Calculated properties

r2SCAN+rVV10 gives AgErTe2 (P3m1) (remark: 4f moments left out) a net magnetic moment of 0.00 μB per atom. DFT (r2SCAN) predicts that YInO3 (Ibca) has a net magnetic moment of 0.00 μB per atom. hybrid DFT (HSE06) predicts that CuBa2O2Br (R-3m) has a net magnetic moment of 0.00 μB per atom. DFT (r2SCAN) gives ZrMgSc (I4/mmm) a net magnetic moment of 0.00 μB per atom. DFT (r2SCAN) gives Ag3Al4 (C2/m) a net magnetic moment of 0.00 μB per atom. DFT (r2SCAN) gives Ru2YO6 (P-31m) a net magnetic moment of 0.00 μB per atom. r2SCAN+U gives MoY2O5 (Pnma) (remark: the magnetic order is undecided) a net magnetic moment of 0.25 μB per atom. DFT (r2SCAN) gives B2 AlGd a net magnetic moment of 0.00 μB per atom. r2SCAN+rVV10 gives GaGe2As (I-42d) a net magnetic moment of 0.00 μB per atom. DFT (r2SCAN) predicts that V4Co2N (Fd-3m) has a net magnetic moment of 0.48 μB per atom. r2SCAN+U+rVV10 gives Li5Cu2Fe5O12 (C2) a net magnetic moment of 0.00 μB per atom. DFT (r2SCAN) predicts that TmPd2Si (Pnma) (remark: 4f moments left out) has a net magnetic moment of 0.00 μB per atom. DFT (r2SCAN) gives GaZnCo (P4/nmm) a net magnetic moment of 0.00 μB per atom. hybrid DFT (HSE06) predicts that MgZnO2 (Pna21) has a net magnetic moment of 0.00 μB per atom. DFT (r2SCAN) gives Zr2Ti2C3 (C2/m) a net magnetic moment of 0.00 μB per atom. HSE06+D3 predicts that chalcopyrite AlCuTe2 has a net magnetic moment of 0.00 μB per atom. r2SCAN+rVV10 gives Co3Mn5 (Cmmm) a net magnetic moment of 1.75 μB per atom. DFT (r2SCAN) predicts that LiZr2Rh3 (P4/mmm) has a net magnetic moment of 0.00 μB per atom. r2SCAN+rVV10 gives Pt4Si (P4/nmm) a net magnetic moment of 0.00 μB per atom. DFT (r2SCAN) gives CdPt5P (P4/mmm) a net magnetic moment of 0.00 μB per atom. DFT (r2SCAN) gives Lu5Ni2Pb (I4/mcm) a net magnetic moment of 0.00 μB per atom. HSEsol predicts that ordered MgSiAs1.5P0.5 (C2) has a net magnetic moment of 0.00 μB per atom. DFT (r2SCAN) gives Ra3Y4O9 (R32) a net magnetic moment of 0.00 μB per atom. DFT (r2SCAN) gives Ni4Rh (I4/m) a net magnetic moment of 0.79 μB per atom.